Computed values

Within HSE06 + SOC, InGa4Sb5 (#160) is found to have a undoped Seebeck coefficient (300 K) of -312 μV/K, a undoped Seebeck coefficient (600 K) of -196 μV/K and a undoped Seebeck coefficient (900 K) of -190 μV/K.
AlSiP (#156) was studied in r2SCAN + SOC, where its undoped Seebeck coefficient (600 K) equals -280 μV/K and its undoped Seebeck coefficient (900 K) equals -203 μV/K.